Relaxed structures from a DFT study of these cases:
- N on O's site with added F near the interface of amorphous Al2O3 on amorphous InGaZnO4
- N on O's site near the interface of amorphous Al2O3 on amorphous InGaZnO4

They can include metastable forms and reference structures, such as a clean host or a free molecule. Learned potentials proposed many of the starting structures, and made any amorphous part.

A periodic cell (Al52FGa20In20NO157Zn20, charge +3, net moment 1 μB), relaxed in HSE06:
271
Lattice="11 0 0 0 11 0 0 0 25.6374" pbc="T T T"
O 7.565 9.477 0.241
O 0.259 9.914 0.245
Ga 8.324 3.767 0.276
In 2.618 3.938 0.515
Zn 6.909 0.24 0.671
Zn 3.54 0.548 0.686
O 5.694 7.214 0.667
In 9.402 9.084 1.018
Ga 5.707 5.326 1.058
O 9.026 5.299 1.135
In 10.979 6.135 1.149
In 3.586 7.512 1.097
O 1.407 7.719 1.146
O 5.821 3.241 1.17
O 3.855 5.387 1.357
O 9.107 2.658 1.557
Zn 0.013 2.899 1.604
O 0.416 0.968 1.736
O 3.061 2.184 1.73
O 3.307 9.91 1.741
Zn 1.44 9.652 1.822
O 0.948 4.458 2.249
O 5.819 0.313 2.382
O 9.658 7.548 2.501
O 8.785 10.569 2.486
Ga 5.723 2.136 2.557
O 6.408 5.6 2.86
Zn 8.444 5.881 2.921
Ga 10.34 0.332 3.05
O 4.297 7.739 3.107
Zn 8.754 2.922 3.386
Ga 2.826 2.034 3.522
O 0.378 9.752 3.484
In 4.278 9.912 3.567
O 1.067 6.748 3.747
O 7.093 2.176 3.819
O 4.565 2.739 3.905
Zn 4.96 4.744 3.91
Ga 10.72 7.987 3.931
Ga 1.435 4.92 3.983
In 7.378 10.952 4.09
O 9.348 4.487 4.342
Zn 2.882 7.166 4.273
In 6.042 7.362 4.286
O 10.021 1.508 4.422
O 6.053 9.407 4.448
O 2.955 0.444 4.493
O 1.672 3.014 4.542
O 3.227 5.235 4.606
O 7.978 6.976 4.923
Zn 1.487 10.043 5.053
O 2.987 8.853 5.205
Zn 10.768 3.285 5.308
Ga 5.803 2.519 5.422
O 6.171 4.336 5.512
O 8.674 10.203 5.621
O 10.65 8.205 5.726
O 6.409 0.862 5.796
O 0.857 4.936 5.918
In 8.202 5.127 5.936
O 5.228 6.944 6.199
In 2.716 3.97 6.385
In 9.825 0.683 6.475
Zn 3.043 0.81 6.51
O 4.312 2.482 6.639
In 8.669 8.32 6.559
Zn 0.306 6.601 6.7
O 0.829 10.8 6.709
O 10.081 2.694 7.001
In 3.825 8.193 7.001
Zn 5.573 5.326 7.335
O 9.4 6.396 7.321
O 4.205 10.377 7.441
In 6.452 10.831 7.507
O 1.681 7.747 7.655
O 2.166 2.374 7.777
O 7.419 4.544 7.774
O 3.679 5.136 7.83
O 7.085 8.893 7.889
Ga 0.822 9.402 7.912
O 8.402 0.717 8.096
Ga 4.081 2.22 8.56
O 10.089 9.25 8.598
O 5.924 1.63 8.689
In 0.274 3.039 8.701
In 7.787 2.737 8.78
Zn 8.739 5.542 8.962
O 4.186 8.178 9.088
Ga 3.931 10.047 9.325
O 1.942 9.704 9.412
O 10.995 1.181 9.554
O 1.34 4.565 9.63
Ga 3.177 4.94 9.573
O 5.773 5.892 9.596
O 3.588 0.826 9.748
O 9.451 3.826 9.672
Zn 2.06 7.668 9.681
In 6.294 8.021 9.653
In 9.364 0.053 9.872
Zn 1.653 0.516 10.098
O 3.909 3.337 10.063
O 8.31 7.189 10.059
Ga 9.872 8.149 10.105
O 5.673 10.025 10.282
O 6.605 3.95 10.383
Zn 6.21 0.932 10.517
N 6.53 5.218 10.547
O 0.288 7.107 10.457
O 8.056 1.485 10.66
O 2.988 6.307 10.83
O 9.727 9.565 11.311
In 0.558 5.325 11.436
Ga 3.615 2.228 11.536
O 2.009 1.424 11.74
In 9.051 2.919 11.795
Zn 7.715 6.364 11.848
Ga 4.038 7.364 11.943
O 5.86 7.727 12.019
O 3.352 9.146 11.964
O 5.117 1.158 12.108
O 10.977 3.554 12.271
Zn 5.024 10.179 12.287
O 8.596 4.841 12.546
O 9.976 1.208 12.954
O 4.122 3.298 12.981
Ga 0.832 1.33 13.101
O 8.315 7.874 13.115
Ga 9.764 9.057 13.11
Ga 2.123 9.235 13.334
O 0.518 8.261 13.398
Ga 5.617 2.315 13.529
O 7.401 2.658 13.594
O 0.657 5.566 13.568
O 3.49 6.83 13.563
Ga 6.648 8.296 13.735
Zn 3.822 4.944 13.798
O 6.166 10.083 13.911
F 5.936 4.862 13.956
O 1.486 10.818 13.98
Al 0.111 3.972 14.11
Al 7.984 4.295 14.086
O 1.138 2.58 14.349
Al 0.628 6.941 14.63
O 9.546 9.988 14.653
In 9.326 1.134 14.924
O 9.493 3.62 14.872
O 3.063 9.114 14.966
O 7.719 5.678 15.136
O 5.263 1.528 15.207
O 5.793 7.561 15.233
Al 3.655 7.439 15.397
Al 6.123 10.964 15.492
O 4.154 5.697 15.677
Al 5.945 5.688 15.712
O 1.966 6.736 15.706
O 10.241 7.243 15.65
Al 2.034 10.422 15.725
O 3.104 3.464 15.864
O 7.726 0.446 16.104
Al 1.468 2.532 16.118
O 0.673 4.284 16.084
Al 9.909 8.988 16.087
O 2.344 1.023 16.304
Al 2.441 5.075 16.25
Al 8.705 6.563 16.287
Al 4.627 2.764 16.413
O 8.256 8.328 16.44
O 0.539 9.659 16.396
O 10.631 1.864 16.515
O 5.916 4.027 16.571
Al 9.897 3.559 16.745
O 5.546 9.78 16.685
Al 6.551 8.245 16.911
O 8.168 2.789 17.292
O 9.02 5.108 17.266
O 6.761 6.384 17.335
O 3.958 7.711 17.314
Al 7.341 4.307 17.603
O 2.785 10.152 17.618
Al 7.892 1.13 17.767
O 4.372 1.954 17.923
Al 4.273 9.343 17.862
O 2.503 5.244 17.977
O 1.601 2.6 18.07
Al 1.032 9.574 18.113
Al 2.687 1.071 18.154
Al 2.789 6.909 18.42
O 6.503 0.502 18.648
Al 10.932 1.765 18.642
O 10.387 3.497 18.555
O 1.414 7.951 18.619
O 10.241 9.089 18.569
O 9.357 0.758 18.689
O 6.682 8.495 18.693
O 0.945 0.208 18.829
Al 1.165 4.296 18.755
O 0.132 5.746 18.967
Al 7.203 6.782 19.143
Al 9.468 5.051 19.238
O 7.459 4.744 19.318
O 8.948 6.851 19.287
Al 10.719 7.442 19.312
Al 5.163 1.511 19.486
O 4.56 9.364 19.651
Al 9.501 10.284 19.653
Al 6.394 9.961 19.823
O 3.403 0.884 19.862
O 3.507 6.741 20.01
O 0.488 1.911 20.445
O 1.908 4.234 20.416
O 5.982 6.399 20.375
O 6.01 2.81 20.47
O 8.018 10.144 20.503
Al 0.988 0.201 20.734
Al 6.175 4.631 20.807
Al 4.872 7.77 20.784
O 5.61 0.363 20.898
O 2.086 9.776 20.866
O 9.761 4.728 20.966
O 0.105 7.495 21.04
Al 3.778 10.481 20.959
Al 2.973 5.478 21.117
O 10.456 10.384 21.086
Al 1.307 2.98 21.52
O 6.219 8.8 21.469
O 4.404 4.578 21.681
Al 6.62 1.677 21.83
Al 0.065 5.789 21.826
Al 1.676 8.184 21.793
O 3.626 8.264 22.033
Al 7.617 9.628 22.146
O 1.831 6.297 22.18
O 8.277 2.357 22.267
O 7.2 4.858 22.326
Al 8.887 4.201 22.416
O 1.002 0.487 22.547
O 2.702 2.451 22.536
O 0.434 3.975 22.65
O 3.885 10.948 22.761
Al 4.157 3.357 22.934
Al 10.619 10.248 22.877
O 7.03 0.12 23.025
O 9.081 9.084 23.002
O 5.613 2.374 23.148
O 9.805 5.934 23.118
Al 2.478 0.842 23.322
O 0.788 8.877 23.292
O 5.056 6.487 23.641
Al 6.598 5.78 23.718
Al 4.16 7.949 23.659
Al 5.372 10.864 23.732
Al 9.301 7.466 23.765
Al 8.692 1.706 23.875
O 10.003 0.535 24.196
O 9.331 3.54 24.226
O 7.604 7.178 24.21
Al 0.12 3.928 24.341
O 5.378 9.161 24.254
O 4.077 3.477 24.704
O 2.857 8.092 24.814
O 2.151 0.511 24.98
Al 5.721 2.636 25.031
Al 1.058 8.409 25.018
O 6.724 4.646 25.127
O 7.497 1.965 25.185
O 10.293 7.659 25.234
Al 6.555 8.228 25.191
O 5.195 0.811 25.25
O 0.617 2.569 25.345
O 1.029 5.111 25.261
Al 0.44 0.744 25.49

A periodic cell (Al52Ga20In20NO157Zn20, charge +7), relaxed in HSE06:
270
Lattice="11 0 0 0 11 0 0 0 25.6374" pbc="T T T"
Ga 8.311 3.679 0.286
O 7.524 9.441 0.277
O 0.25 9.902 0.276
In 2.616 3.903 0.531
Zn 6.882 0.232 0.587
O 5.627 7.174 0.634
Zn 3.555 0.436 0.657
Ga 5.742 5.3 1.023
In 9.384 9.033 0.973
O 9.06 5.217 1.089
In 10.972 6.109 1.108
In 3.563 7.466 1.125
O 5.896 3.209 1.199
O 1.396 7.674 1.18
O 3.901 5.28 1.538
O 9.057 2.597 1.641
Zn 10.939 2.927 1.634
O 0.48 1.001 1.771
O 3.27 2.117 1.78
O 3.243 9.848 1.751
Zn 1.383 9.583 1.858
O 0.954 4.465 2.234
O 5.708 0.234 2.3
O 8.805 10.525 2.445
Ga 5.426 2.06 2.49
O 9.604 7.518 2.504
O 6.429 5.654 2.816
Zn 8.433 5.813 2.83
Ga 10.331 0.353 2.991
O 4.258 7.718 3.143
Zn 8.513 2.846 3.425
Ga 2.739 2.042 3.529
O 0.308 9.752 3.514
Zn 4.744 4.804 3.599
In 4.175 9.902 3.571
O 6.872 1.959 3.826
In 7.31 10.854 3.84
O 0.971 6.765 3.852
O 4.477 2.792 3.968
Ga 1.356 4.934 3.983
Ga 10.62 8.001 3.958
In 6.042 7.387 4.225
O 9.19 4.43 4.323
Zn 2.8 7.189 4.294
O 9.926 1.467 4.396
O 2.912 0.486 4.536
O 1.554 3.026 4.487
O 5.935 9.502 4.537
O 3.141 5.254 4.632
O 7.951 7.077 4.964
Zn 1.45 10.148 5.033
O 2.901 8.892 5.206
Zn 10.649 3.288 5.252
O 6.129 4.49 5.344
Ga 5.838 2.671 5.374
O 8.251 10.256 5.722
O 10.53 8.258 5.781
O 0.736 4.905 5.931
In 8.113 5.202 5.91
O 5.258 7.048 6.149
In 9.708 0.645 6.341
O 7.051 1.724 6.367
In 2.639 3.99 6.361
Zn 3.002 0.954 6.529
In 8.584 8.3 6.614
O 4.359 2.538 6.715
Zn 0.235 6.594 6.67
O 0.639 10.777 6.681
In 3.835 8.228 6.936
O 9.85 2.719 6.954
Zn 5.439 5.328 7.03
O 4.399 10.482 7.246
In 6.639 10.883 7.246
O 9.33 6.357 7.363
O 1.885 2.368 7.483
O 1.691 7.709 7.612
O 7.197 4.644 7.806
O 3.657 5.199 7.778
Ga 0.763 9.319 7.782
O 7.171 9.012 8.044
In 7.918 2.639 8.138
O 8.615 0.565 8.154
Ga 4.475 2.259 8.566
In 0.196 3.035 8.553
O 10.139 9.067 8.682
O 6.168 1.612 8.841
Zn 8.607 5.472 8.955
O 4.335 8.283 8.995
Ga 3.948 10.17 9.059
O 1.976 9.798 9.21
O 3.51 0.941 9.46
O 9.275 3.66 9.539
Ga 3.166 4.935 9.507
Zn 2.038 7.757 9.639
O 1.399 4.36 9.656
In 6.31 8.419 9.797
Zn 1.654 0.631 9.95
O 10.911 1.375 9.935
In 9.467 10.802 9.853
O 4.149 3.434 9.971
O 8.227 7.105 10.169
Ga 9.943 7.928 10.17
O 5.396 10.247 10.382
O 0.394 6.934 10.469
Zn 6.378 0.92 10.624
O 3.14 6.438 10.63
O 6.206 5.232 10.809
O 8.198 0.898 11.047
O 6.992 3.271 11.192
In 9.537 2.413 11.426
N 6.856 4.434 11.438
O 9.815 9.344 11.365
Ga 3.512 2.659 11.549
In 0.941 5.208 11.523
O 2.305 1.243 11.778
Ga 4.026 7.544 11.837
O 3.103 9.191 11.841
Zn 3.948 10.873 11.781
Zn 7.655 6.883 12.025
O 5.858 7.9 11.98
O 4.985 1.527 12.186
O 2.84 4.168 12.243
O 10.474 3.957 12.353
O 7.521 4.924 12.482
O 10.23 1.104 12.985
Ga 1.064 1.163 13.193
Ga 9.841 9.095 13.198
O 8.202 8.111 13.333
O 3.326 7.178 13.474
O 0.495 8.173 13.489
Ga 2.19 8.984 13.456
Ga 6.002 1.379 13.72
Zn 3.191 5.211 13.726
O 0.924 5.5 13.677
O 7.489 2.404 13.836
Ga 6.519 8.679 13.843
O 1.619 10.674 14.015
Al 0.099 3.977 14.121
O 6.23 10.495 14.147
Al 7.942 4.045 14.185
O 1.169 2.601 14.261
Al 0.61 6.891 14.726
O 9.608 9.976 14.753
In 9.355 1.046 14.932
O 9.498 3.771 14.865
O 7.427 5.538 14.967
O 3.163 9.137 15.08
O 5.732 7.686 15.232
O 5.274 1.517 15.424
O 4.166 5.688 15.365
Al 3.695 7.486 15.447
O 10.157 7.156 15.635
O 3.065 3.48 15.847
O 2 6.734 15.756
Al 2.079 10.379 15.792
Al 6.144 0.039 15.942
Al 5.847 5.758 15.86
Al 1.426 2.512 16.103
O 0.646 4.273 16.075
Al 8.56 6.514 16.166
Al 9.911 8.935 16.212
O 7.829 0.378 16.263
O 2.31 1.017 16.314
Al 2.35 5.045 16.28
O 10.598 1.901 16.412
O 8.215 8.296 16.393
O 0.585 9.566 16.406
Al 4.567 2.815 16.476
O 5.827 4.1 16.647
Al 9.867 3.569 16.754
O 5.506 9.72 16.842
Al 6.573 8.27 17.004
O 8.919 5.1 17.169
O 8.13 2.781 17.264
O 6.744 6.427 17.3
O 3.969 7.614 17.353
Al 7.311 4.269 17.641
O 2.779 10.14 17.647
Al 7.937 1.157 17.867
Al 4.208 9.258 17.949
O 4.308 1.997 17.975
O 2.522 5.2 17.988
O 1.547 2.594 18.073
Al 1.035 9.56 18.136
Al 2.657 1.07 18.187
O 10.331 3.487 18.549
Al 2.767 6.859 18.474
O 10.203 9.074 18.499
O 6.469 0.523 18.607
O 1.411 7.934 18.634
Al 10.932 1.779 18.745
O 0.933 0.202 18.837
O 9.386 0.785 18.765
Al 1.158 4.281 18.787
O 6.74 8.476 18.76
O 0.117 5.725 18.894
Al 7.226 6.771 19.212
O 7.464 4.759 19.32
Al 9.462 5.043 19.268
O 8.962 6.83 19.313
Al 10.72 7.412 19.309
Al 5.133 1.511 19.514
O 4.563 9.318 19.693
Al 9.505 10.26 19.664
O 3.383 0.853 19.885
Al 6.386 9.943 19.865
O 3.495 6.72 20.051
O 1.885 4.238 20.442
O 5.974 6.378 20.397
O 0.5 1.902 20.481
O 6.015 2.805 20.469
O 8.018 10.164 20.512
Al 0.999 0.175 20.752
Al 6.151 4.613 20.845
Al 4.876 7.742 20.844
O 5.615 0.355 20.894
O 2.079 9.74 20.854
O 9.788 4.708 20.973
O 0.122 7.452 21.031
Al 3.761 10.445 20.981
O 10.475 10.334 21.083
Al 2.967 5.464 21.166
O 6.233 8.791 21.491
Al 1.312 2.973 21.558
O 4.399 4.559 21.701
Al 6.628 1.675 21.839
Al 1.676 8.162 21.805
Al 0.075 5.768 21.862
O 3.619 8.268 22.058
O 1.832 6.285 22.229
Al 7.631 9.627 22.16
O 8.29 2.345 22.264
O 7.214 4.843 22.327
Al 8.902 4.184 22.426
O 1.009 0.464 22.551
O 2.699 2.449 22.575
O 0.428 3.962 22.676
O 3.879 10.94 22.759
Al 10.629 10.227 22.887
O 7.032 0.114 23.033
Al 4.155 3.353 22.966
O 9.087 9.071 23.017
O 9.796 5.907 23.131
O 5.619 2.381 23.155
Al 2.479 0.83 23.331
O 0.795 8.861 23.303
O 5.068 6.484 23.612
Al 6.606 5.764 23.711
Al 4.146 7.929 23.681
Al 5.368 10.848 23.715
Al 9.292 7.444 23.763
Al 8.714 1.687 23.864
O 10.025 0.523 24.213
O 9.346 3.499 24.247
O 7.603 7.158 24.238
O 5.356 9.155 24.266
Al 0.128 3.915 24.367
O 4.092 3.494 24.742
O 2.849 8.049 24.846
O 2.15 0.505 24.991
Al 5.738 2.641 25.03
Al 1.061 8.392 25.023
O 6.717 4.608 25.113
O 5.185 0.811 25.227
O 7.511 1.939 25.179
O 10.301 7.635 25.229
Al 6.524 8.204 25.187
O 1.073 5.104 25.254
O 0.637 2.578 25.406
Al 0.452 0.739 25.51

A periodic cell (Al52Ga20In20NO157Zn20, charge +6, net moment 1 μB), relaxed in HSE06:
270
Lattice="11 0 0 0 11 0 0 0 25.6374" pbc="T T T"
Ga 8.313 3.685 0.284
O 7.531 9.441 0.275
O 0.257 9.905 0.276
In 2.62 3.911 0.528
Zn 6.883 0.23 0.599
O 5.635 7.177 0.628
Zn 3.558 0.45 0.671
Ga 5.742 5.303 1.022
In 9.39 9.036 0.98
O 9.059 5.229 1.079
In 10.976 6.116 1.107
In 3.572 7.474 1.126
O 5.895 3.215 1.196
O 1.403 7.681 1.167
O 3.901 5.294 1.521
O 9.056 2.614 1.645
Zn 10.942 2.932 1.636
O 0.471 1.006 1.769
O 3.26 2.134 1.78
O 3.245 9.86 1.76
Zn 1.386 9.582 1.864
O 0.949 4.479 2.227
O 5.717 0.248 2.303
O 8.804 10.53 2.449
Ga 5.445 2.071 2.498
O 9.608 7.519 2.51
O 6.435 5.665 2.81
Zn 8.438 5.808 2.831
Ga 10.334 0.354 3
O 4.267 7.73 3.143
Zn 8.531 2.855 3.44
Ga 2.746 2.058 3.535
O 0.312 9.757 3.517
Zn 4.776 4.817 3.63
In 4.17 9.913 3.587
O 6.884 1.974 3.829
O 0.995 6.788 3.821
In 7.321 10.87 3.863
O 4.487 2.799 3.966
Ga 1.36 4.957 3.974
Ga 10.626 8 3.967
In 6.05 7.409 4.234
O 9.194 4.453 4.323
Zn 2.82 7.198 4.316
O 9.925 1.476 4.396
O 2.906 0.5 4.539
O 1.549 3.05 4.47
O 5.939 9.518 4.533
O 3.15 5.261 4.623
O 7.945 7.098 4.995
Zn 1.447 10.152 5.048
O 2.905 8.904 5.215
Zn 10.666 3.305 5.263
O 6.137 4.507 5.336
Ga 5.843 2.687 5.386
O 8.256 10.273 5.739
O 10.526 8.254 5.782
O 0.738 4.944 5.911
In 8.132 5.221 5.929
O 5.224 7.066 6.134
In 9.699 0.676 6.36
O 7.063 1.742 6.367
In 2.635 4.025 6.364
Zn 2.991 0.972 6.548
O 4.353 2.568 6.703
Zn 0.227 6.607 6.712
In 8.59 8.324 6.653
O 0.626 10.788 6.683
O 9.84 2.748 6.945
Zn 5.445 5.357 7.023
In 3.831 8.254 6.97
O 4.389 10.494 7.24
In 6.638 10.914 7.287
O 1.851 2.399 7.432
O 9.323 6.372 7.4
O 1.679 7.737 7.629
O 7.183 4.664 7.798
O 3.666 5.24 7.767
Ga 0.745 9.347 7.806
O 7.154 9.036 8.064
O 8.614 0.597 8.175
In 7.91 2.667 8.164
Ga 4.471 2.295 8.554
In 0.194 3.06 8.561
O 10.101 9.091 8.669
O 6.152 1.616 8.811
Zn 8.548 5.481 9.004
O 4.346 8.328 9.027
Ga 3.955 10.21 9.069
O 1.96 9.822 9.224
O 3.47 0.979 9.389
O 9.296 3.689 9.512
Ga 3.167 4.978 9.496
O 1.391 4.444 9.59
Zn 1.986 7.81 9.676
O 10.916 1.407 9.927
O 4.11 3.456 9.946
In 6.325 8.487 9.86
In 9.468 10.864 9.895
Zn 1.648 0.661 9.963
Ga 9.862 7.928 10.143
O 8.157 7.096 10.18
O 5.397 10.347 10.382
O 0.343 6.98 10.477
O 3.09 6.473 10.636
Zn 6.361 1.094 10.661
O 6.78 3.407 10.877
O 8.186 0.975 11.058
O 9.752 9.348 11.336
In 9.443 2.55 11.438
In 0.984 5.258 11.497
Ga 3.532 2.682 11.552
O 6.036 5.326 11.715
O 2.337 1.243 11.777
N 6.715 4.222 11.816
Ga 4.016 7.566 11.832
O 3.073 9.211 11.839
Zn 3.972 10.873 11.799
O 5.817 8.014 11.973
Zn 7.557 6.623 12.05
O 4.985 1.547 12.222
O 2.843 4.184 12.221
O 10.685 3.881 12.305
O 8.001 4.528 12.377
O 10.219 1.166 12.957
Ga 9.786 8.994 13.142
Ga 1.046 1.181 13.161
O 8.173 7.975 13.265
Ga 2.158 9.006 13.446
O 3.335 7.192 13.476
O 0.483 8.155 13.471
Ga 6.029 1.358 13.731
Zn 3.264 5.223 13.675
O 0.971 5.5 13.676
Ga 6.51 8.635 13.77
O 7.555 2.314 13.92
O 1.566 10.681 14.015
Al 0.17 3.957 14.078
Al 8.004 4.007 14.139
O 6.25 10.46 14.131
O 1.228 2.582 14.268
Al 0.628 6.873 14.712
O 9.557 9.945 14.655
O 9.563 3.79 14.831
In 9.337 1.038 14.886
O 7.405 5.484 14.925
O 3.123 9.137 15.078
O 5.728 7.668 15.207
O 5.296 1.477 15.436
O 4.15 5.673 15.363
Al 3.688 7.487 15.427
O 10.143 7.137 15.573
Al 5.843 5.722 15.833
O 1.999 6.737 15.77
Al 2.034 10.373 15.789
O 3.089 3.45 15.867
Al 6.172 10.993 15.92
Al 1.443 2.497 16.099
O 0.681 4.257 16.086
Al 8.551 6.48 16.112
Al 9.877 8.917 16.089
O 7.856 0.313 16.272
O 2.309 0.994 16.328
Al 2.387 5.032 16.258
O 10.601 1.883 16.381
O 8.212 8.267 16.367
O 0.517 9.573 16.409
Al 4.582 2.775 16.481
O 5.823 4.076 16.65
Al 9.893 3.558 16.716
O 5.501 9.703 16.834
Al 6.561 8.242 16.976
O 8.922 5.082 17.133
O 8.139 2.753 17.232
O 6.745 6.403 17.27
O 3.976 7.604 17.34
Al 7.324 4.242 17.613
O 2.747 10.108 17.647
Al 7.951 1.132 17.852
Al 4.194 9.249 17.933
O 4.31 1.962 17.982
O 2.535 5.188 17.975
O 1.549 2.575 18.081
Al 0.995 9.541 18.143
Al 2.65 1.045 18.192
O 10.332 3.478 18.529
Al 2.765 6.85 18.453
O 6.484 0.505 18.614
O 1.407 7.915 18.623
O 10.22 9.062 18.595
Al 10.934 1.773 18.748
O 6.746 8.456 18.738
O 0.929 0.192 18.848
O 9.389 0.784 18.78
Al 1.168 4.273 18.764
O 0.123 5.71 18.905
Al 7.229 6.749 19.181
O 7.47 4.73 19.297
Al 9.469 5.02 19.262
O 8.962 6.799 19.31
Al 10.715 7.401 19.319
Al 5.136 1.485 19.514
O 4.566 9.305 19.679
Al 9.509 10.266 19.691
Al 6.393 9.926 19.846
O 3.379 0.829 19.893
O 3.497 6.714 20.035
O 1.893 4.229 20.429
O 5.978 6.359 20.371
O 0.501 1.898 20.488
O 6.015 2.786 20.469
O 8.014 10.155 20.518
Al 1.001 0.172 20.761
Al 6.158 4.597 20.826
Al 4.882 7.728 20.822
O 5.615 0.334 20.896
O 2.07 9.726 20.862
O 9.789 4.688 20.973
O 0.117 7.437 21.043
Al 3.761 10.417 20.985
Al 2.972 5.457 21.148
O 10.466 10.36 21.116
O 6.238 8.767 21.481
Al 1.323 2.972 21.551
O 4.405 4.553 21.69
Al 6.628 1.658 21.836
Al 1.673 8.151 21.804
Al 0.081 5.753 21.86
O 3.631 8.268 22.045
O 1.844 6.278 22.22
Al 7.627 9.614 22.159
O 8.288 2.335 22.265
O 7.213 4.836 22.317
Al 8.897 4.173 22.422
O 1.02 0.46 22.564
O 2.71 2.445 22.569
O 0.447 3.962 22.674
O 3.882 10.93 22.764
Al 10.632 10.229 22.902
O 7.033 0.105 23.033
Al 4.163 3.35 22.959
O 9.085 9.066 23.023
O 9.802 5.899 23.132
O 5.622 2.372 23.154
Al 2.49 0.831 23.336
O 0.796 8.854 23.306
O 5.068 6.477 23.605
Al 6.607 5.76 23.702
Al 4.155 7.928 23.671
Al 5.372 10.846 23.719
Al 9.299 7.438 23.762
Al 8.715 1.684 23.867
O 10.026 0.523 24.22
O 9.348 3.497 24.24
O 7.607 7.152 24.231
O 5.368 9.15 24.258
Al 0.13 3.92 24.363
O 4.095 3.492 24.735
O 2.861 8.056 24.841
O 2.157 0.515 24.999
Al 5.74 2.639 25.029
Al 1.07 8.393 25.025
O 6.718 4.607 25.106
O 5.188 0.808 25.23
O 7.513 1.938 25.181
O 1.074 5.109 25.248
O 10.302 7.638 25.231
Al 6.535 8.203 25.183
O 0.635 2.583 25.404
Al 0.457 0.744 25.514
